First-principles data

crystal & symmetry & functional & result \\
\hline
HfTi4Ni & P4/mmm & r²SCAN & average Bader volume per Hf atom 23.4 Å^3; average Bader volume per Ti atom 14.4 Å^3; average Bader volume per Ni atom 17.9 Å^3 \\
U2Al3C4 & P63/mmc & r²SCAN & average Bader volume per U atom 18.0 Å^3; average Bader volume per Al atom 4.5 Å^3; average Bader volume per C atom 17.4 Å^3 \\
monoclinic GaFe$_{5}$ & C2/m, No. 12 & r²SCAN & average Bader volume per Fe atom 11.8 Å^3; average Bader volume per Ga atom 12.9 Å^3 \\
hexagonal Hf$_{4}$AlN$_{3}$ & P6$_{3}$/mmc, No. 194 & r²SCAN & average Bader volume per Al atom 21.7 Å^3; average Bader volume per Hf atom 12.9 Å^3; average Bader volume per N atom 11.9 Å^3 \\
Y2Sc3Pt2 & C2/m & r²SCAN & average Bader volume per Y atom 20.6 Å^3; average Bader volume per Sc atom 16.8 Å^3; average Bader volume per Pt atom 36.5 Å^3 \\
rhombohedral RhLaCa & R$\bar{3}$m, No. 166 & r²SCAN+rVV10 & average Bader volume per Ca atom 24.6 Å^3; average Bader volume per La atom 30.5 Å^3; average Bader volume per Rh atom 38.8 Å^3 \\
rhombohedral NiCaCs$_{2}$Cl$_{6}$ & R$\bar{3}$m, No. 166 & r²SCAN+U+rVV10 & average Bader volume per Cs atom 36.8 Å^3; average Bader volume per Ca atom 12.5 Å^3; average Bader volume per Ni atom 10.2 Å^3; average Bader volume per Cl atom 30.4 Å^3 \\
orthorhombic VInCu$_{2}$Se$_{4}$ & Ama2, No. 40 & r²SCAN & average Bader volume per Cu atom 14.3 Å^3; average Bader volume per In atom 32.8 Å^3; average Bader volume per V atom 10.3 Å^3; average Bader volume per Se atom 31.7 Å^3 \\
ErMn$_{6}$Ge$_{6}$ (erbium manganese germanide) & P6/mmm & r²SCAN & average Bader volume per Er atom 14.4 Å^3; average Bader volume per Mn atom 11.7 Å^3; average Bader volume per Ge atom 17.2 Å^3 \\
orthorhombic InK$_{2}$CsAs$_{2}$ & Ibam, No. 72 & r²SCAN+rVV10 & average Bader volume per Cs atom 41.6 Å^3; average Bader volume per K atom 26.0 Å^3; average Bader volume per In atom 22.7 Å^3; average Bader volume per As atom 49.1 Å^3 \\
hexagonal InNiSc$_{3}$ & P6$_{3}$/mmc, No. 194 & r²SCAN & average Bader volume per Sc atom 13.8 Å^3; average Bader volume per Ni atom 22.2 Å^3; average Bader volume per In atom 42.5 Å^3 \\
triclinic C$_{8}$H$_{3}$Br$_{2}$NO$_{2}$ & P$\bar{1}$, No. 2 & r²SCAN+rVV10 & average Bader volume per C atom 9.3 Å^3; average Bader volume per H atom 4.8 Å^3; average Bader volume per O atom 18.9 Å^3; average Bader volume per N atom 13.6 Å^3; average Bader volume per Br atom 34.4 Å^3 \\